Formula, Space group, System, Method, Remark, Result, experiment
tetragonal barium iron niobate, P4/mmm, +1.2% uniaxial strain parallel to [001], r²SCAN, not the ground state, magnetic moment 0.47 μB per atom, -
InGa4ScN6, Cm, on the lattice of InGa4AlN6, revPBE, -, electron effective mass 0.20 electron masses, -
tetragonal lithium iron arsenate, I4̄, -, PET-OMat-S (machine-learned potential), -, shear modulus (Hill average) 15.80 GPa; Young's modulus (Hill average) 43.02 GPa; elastic constant C11 72.37 GPa; elastic constant C12 41.44 GPa; elastic constant C13 46.96 GPa; elastic constant C33 54.21 GPa, -
rhombohedral HgB₂TiO₆, R3̄, under biaxial strain of -0.75% in the (0001) plane, GGA-PBEsol, -, lattice constant a 4.807 Å; lattice constant c 15.52 Å; density 5.873 g/cm³; mean distance to the nearest neighbour 1.535 Å; shortest distance from B to its first shell of neighbours 1.377 Å; longest distance from B to its first shell of neighbours 1.377 Å, -
rhombohedral magnesium zirconium antimonide MgZrSb₂, R3̄m, at the lattice parameters of MgZrBi₂, GGA-PBEsol, -, mean distance to the nearest neighbour 2.977 Å; mean distance from the Sb site to its 6 nearest neighbours 2.995 Å, -
orthorhombic Si₄C₃Ge, Amm2, -, GGA-PBE, -, volume 12.8 Å³ per atom, -
Rh3Co7, P3m1, "+2% biaxial strain in the (0001) plane, other dimensions held", GGA-PBEsol, -, magnetic moment 1.25 μB per atom, -
rhombohedral rhodium lead selenide Rh₃Pb₂Se₂, R3̄m, -, GGA-PBE, -, density of states within about 0.2 eV of the Fermi level 0.478 states/eV per atom, -
triclinic Ge₂SnSiO₈, P1, -, MACE-MPA-0 (machine-learned potential), -, volume 18.1 Å³ per atom, -
rhombohedral barium titanate, R3m, at 6 gigapascals, GGA-PBE, -, change in volume -5.185 %, -
orthorhombic sodium bismuth manganese oxide Na₃BiMn₂O₆, Fddd, -, PBE+U, -, formation energy -1.84 eV per atom, -
Y3TlZnP4, P-43m, at 2 GPa, HSE06@PBE, -, computed smallest direct gap 2.184 eV, -
Ru6PtNi, P-6m2, -, MACE-MPA-0 (machine-learned potential), -, shear modulus (Hill average) 158.4 GPa; Young's modulus (Hill average) 407.9 GPa; elastic constant C11 567.1 GPa; elastic constant C12 215.8 GPa; elastic constant C13 196.2 GPa; elastic constant C33 532.9 GPa, -
monoclinic CoNi₂Cu intermetallic, P2/m, -1.6% uniaxial strain parallel to [010], MACE-MPA-0 (machine-learned potential), -, volume 11.1 Å³ per atom, -
YLuSc2O6, P-6m2, -, r2SCAN0, -, computed smallest direct gap 5.947 eV, -
MoW₃S₂Se₆, -, "atomically thin sheet, biaxially strained in plane by +3%", HSE06@PBE, doubtful, ionization energy 5.32 eV, -
Pt8Al2Te, P4/mmm, -, GGA-PBEsol, -, density 16.55 g/cm³; mean distance to the nearest neighbour 2.724 Å; lattice constant a 3.919 Å; lattice constant c 11.38 Å; mean distance from the Al site to its 12 nearest neighbours 2.746 Å, -
orthorhombic titanium tungsten oxide TiWO₅, Pmn2₁, +1% biaxial (001) strain at constant perpendicular cell length, GGA-PBE, -, "energy relative to the unstrained cell 2.349 meV/atom; mean in-plane stress, positive in tension 2.694 GPa", -
tetragonal InAlPI, P4mm, at the lattice parameters of InGaPI, DFT-LDA, -, computed band gap 0.00 eV, -
tetragonal manganese dioxide, P4₂nm, at 4 gigapascals, r²SCAN, -, lattice constant a 4.364 Å; lattice constant c 2.847 Å; density 5.325 g/cm³; mean distance to the nearest neighbour 1.854 Å; shortest distance from Mn to its first shell of neighbours 1.854 Å; longest distance from Mn to its first shell of neighbours 1.882 Å, "MnO2 (phase not stated) at ambient pressure: density = 5026 kg/m³, or 5.026 g/cm³ (298 K)"
tetragonal lead cadmium tin telluride Pb₂CdSn₃Te₆, P4/mmm, -, optB86b-vdW, -, bulk modulus 45 GPa, -
monoclinic Zn₆WTeN₈, Pm, -2.4% uniaxial strain parallel to [001], GGA-PBEsol, -, volume 12.2 Å³ per atom, -
orthorhombic Fe₅Ni₃ intermetallic, Cmmm, under biaxial strain of +2.4% in the (100) plane, r²SCAN, -, density of states within about 0.2 eV of the Fermi level 0.750 states/eV per atom; spin polarisation near the Fermi level -65.93 %; largest spin moment on one atom 2.754 μB, -
monoclinic K₄Na₄SiGe₃As₈, C2, under biaxial strain of -3.6% in the (001) plane, GGA-PBE, -, computed band gap 0.70 eV, -